First-principles data

Within DFT (PBEsol), K2TeO3 (potassium tellurite) (P-3, trigonal) ((0001)-plane biaxial strain: -1.5%) is found to have a wavenumber of the lowest-lying optical phonon at the Brillouin zone centre (negative if imaginary) of 71.04 cm-1, a ⟨ε∞⟩ of 2.948, a polarization-averaged long-wavelength refractive index of 1.717 and a refractive index difference ne − no of -0.064.
ordered W0.75Mo0.25Si2 (P2/m, monoclinic) was studied in PET-MAD-S 1.6 (machine-learned potential), where its wavenumber of the lowest-lying optical phonon at the Brillouin zone centre (negative if imaginary) equals 143.9 cm-1.
ordered AlP0.5Sb0.5 (P-4m2, tetragonal) (sheared by +3.6% between the [110] and [001] axes) was studied in PET-OMAD-S (machine-learned potential), where its wavenumber of the lowest-lying optical phonon at the Brillouin zone centre (negative if imaginary) equals 92.65 cm-1.
Ga3NPAs (P3m1) was studied in PET-MAD-S 1.6 (machine-learned potential), where its wavenumber of the lowest-lying optical phonon at the Brillouin zone centre (negative if imaginary) equals 66.88 cm-1.